First-principles data

| Compound | Case | Method | Remark | Shortest Zr–N bond length [Å] | Longest Zr–N bond length [Å] | Zr(adsorbate)-O(surface) bond distance [Å] | Vertical position with respect to the top non-H surface atom prior to adsorption [Å] |
|---|---|---|---|---|---|---|---|
| β-Si₃N₄ (0001) with surface densities of 6.0 nm⁻² for OH and 6.0 nm⁻² for NH | Zr atom (in C12H33N4Zr; bonded to 4 N, and to O of the surface) of reacted Zr(NEtMe)4 (turned into C12H33N4Zr (with H from the slab, on O)), coverage 0.67 × 10¹⁴ cm⁻² | r2SCAN+rVV10 | the surface is metastable, as it has a lower form; other products may be lower | 2.04 | 2.40 | 2.23 | 2.3 |